Simulation summary

Task: estimate the r2SCAN+rVV10 result for Ag₂CaSiTe₄ [I222, no. 23].
Answer: V_zz at the Ag nucleus -11.5 ×10²¹ V/m², Ag quadrupolar asymmetry parameter η_Q 0.73, V_zz at the Ca nucleus -1.93 ×10²¹ V/m², Ca quadrupolar asymmetry parameter η_Q 0.00, Ca quadrupolar coupling constant C_Q (absolute value) 1.90 MHz and Ca NQR frequency ν_NQR (highest line) 0.408 MHz

Task: estimate the r2SCAN+rVV10 result for C₆H₉N₂O₅P [Cc, no. 9].
Answer: V_zz at the P nucleus -3.07 ×10²¹ V/m² and P quadrupolar asymmetry parameter η_Q 0.86

Task: estimate the r2SCAN result for GaCo₆La₁₂ [Im3̄, no. 204].
Answer: V_zz at the La nucleus -7.11 ×10²¹ V/m², La quadrupolar asymmetry parameter η_Q 0.99, La quadrupolar coupling constant C_Q (absolute value) 35.4 MHz, La NQR frequency ν_NQR (highest line) 6.79 MHz, V_zz at the Co nucleus -3.17 ×10²¹ V/m² and Co quadrupolar asymmetry parameter η_Q 0.08

Q: What does r2SCAN give for AlZn₂Pt₂PdHf₃ [Amm2, no. 38]?
A: The V_zz at the Pd nucleus is 5.17 ×10²¹ V/m², the Pd quadrupolar asymmetry parameter η_Q is 0.71, the Pd quadrupolar coupling constant C_Q (absolute value) is 82.5 MHz, the Pd NQR frequency ν_NQR (highest line) is 22.9 MHz, the V_zz at the Zn nucleus is 2.29 ×10²¹ V/m² and the Zn quadrupolar asymmetry parameter η_Q is 0.94.